Calculated properties

V at the coincidence interface of Mo(110) with β-Si3N4(0001), one solute atom per 1.05 nm², matched at 15:2 surface cells, rotated by 19.5°, Si3N4 strained by 3.6% and 1.5% / DFT-PBEsol (remark: the same calculation in r2SCAN missed its lab check; an idealized interface, with no sites tried inside the Si3N4; the fracture surfaces are metastable) / Rice-Wang change in work of separation per solute atom, solute on the Mo fracture surface (negative if embrittling) 0.21 eV
ordered Ge$_{0.25}$Si$_{0.75}$ in P-4m2, copper dopant on a silicon site, ordered alloy, host site 2g (neighbors: 2 × Si, 2 × Ge, ⟨d⟩ = 2.38 Å) / DFT-HSE06 (remark: this method missed its lab check on levels) / zero-phonon line for hole capture in charge state -1 0.46 eV / reorganisation energy λ for hole capture by a centre of charge -1 0.09 eV / average phonon energy ⟨ħω⟩ for hole trapping at a defect of charge -1 34 meV / lower bound on the electron–phonon coupling strength (Huang–Rhys S) for hole capture at defect charge -1 2.7 / classical nonradiative hole-trapping barrier (defect charge -1 before capture) 0.38 eV / photoluminescence peak energy for radiative recombination of a valence-band hole with the defect in charge state -1 0.37 eV
a 4-atom Mn cluster on monolayer MoSe2, unreacted with the surface / rev-vdW-DF2 (remark: the same calculation in r2SCAN+rVV10 missed its lab check) / heaped or upright form energy, taken relative to the flat-lying form -0.39 eV
Ru in P6$_3$/mmc, H_i–S_Ru defect pair, 96-site cell, 2.42 Å separation, no common host neighbours, H with 5 Ru neighbours / DFT-r2SCAN (remark: not checked against measurements) / binding energy of the complex (positive if association is favoured) 0.255 eV